DFT results

Crystal & System & Theory & Result \\
\hline
gas-phase ligand exchange Ir(C2H4)2Cp + AlH3 → IrH(C2H4)2 + AlH2Cp & - & ωB97X-D3(BJ) & transition-state entropy at 298 K and 1 bar (relative to the separated reactants, singlet path, step 1 of 2) -159.2 J/(mol K); zero-point contribution to the transition-state enthalpy (relative to the separated reactants, singlet path, step 1 of 2) 6.0 kJ/mol \\
gas-phase ligand exchange Pt(CH3)2(cod) + AlH3 → PtH(CH3)(cod) + AlH2(CH3) & cod: 1,5-cyclooctadiene & ωB97X-D3(BJ) & transition-state entropy at 298 K and 1 bar (relative to the separated reactants, singlet path, step 1 of 2) -167.0 J/(mol K); zero-point contribution to the transition-state enthalpy (relative to the separated reactants, singlet path, step 1 of 2) 10.2 kJ/mol \\
gas-phase ligand exchange Pt(MeCp)(CH3)3 + AlH3 → PtH(CH3)3 + AlH2(MeCp) & - & ωB97X-D3(BJ) & transition-state entropy at 298 K and 1 bar (relative to the separated reactants, singlet path, step 1 of 2) -168.3 J/(mol K); zero-point contribution to the transition-state enthalpy (relative to the separated reactants, singlet path, step 1 of 2) 9.3 kJ/mol \\
gas-phase silylation Ir(EtCp)(cod) + SiH4 → Ir(SiH3)(cod) + EtCpH & EtCpH: 1-ethylcyclopentadiene, cod: 1,5-cyclooctadiene & ωB97X-D3(BJ) & transition-state entropy at 298 K and 1 bar (relative to the separated reactants, singlet path, step 2 of 2) -156.5 J/(mol K); zero-point contribution to the transition-state enthalpy (relative to the separated reactants, singlet path, step 2 of 2) 4.0 kJ/mol \\
gas-phase proton-transfer reaction TaCl₅ + N₂H₄ → Ta(NH₂NH)Cl₄ + HCl & - & ωB97X-D3(BJ) & transition-state entropy at 298 K and 1 bar (relative to the separated reactants, singlet path, step 1 of 2) -185.9 J/(mol K); zero-point contribution to the transition-state enthalpy (relative to the separated reactants, singlet path, step 1 of 2) 5.6 kJ/mol \\
gas-phase protolysis Ru(dmpd)2 + HCl → Ru(dmpd)Cl + Hdmpd & Hdmpd: 2,4-dimethyl-1,3-pentadiene, dmpd: 2,4-dimethylpentadienyl & ωB97X-D3(BJ) & transition-state entropy at 298 K and 1 bar (relative to the separated reactants, singlet path, step 2 of 2) -140.6 J/(mol K); zero-point contribution to the transition-state enthalpy (relative to the separated reactants, singlet path, step 2 of 2) 13.4 kJ/mol \\
gas-phase oxygen atom transfer reaction WO₃ + CO → WO₂ + CO₂ & - & ωB97X-D3(BJ) & transition-state entropy at 298 K and 1 bar (relative to the separated reactants, singlet path, step 1 of 2) -145.8 J/(mol K); zero-point contribution to the transition-state enthalpy (relative to the separated reactants, singlet path, step 1 of 2) 6.2 kJ/mol \\
vapor-phase conversion of RhF₆ and AlCl₃ into RhClF₅ and AlCl₂F by exchange of ligands & - & ωB97X-D3(BJ) & transition-state entropy at 298 K and 1 bar (relative to the separated reactants, quartet path, step 1 of 2) -132.0 J/(mol K); zero-point contribution to the transition-state enthalpy (relative to the separated reactants, quartet path, step 1 of 2) -1.4 kJ/mol \\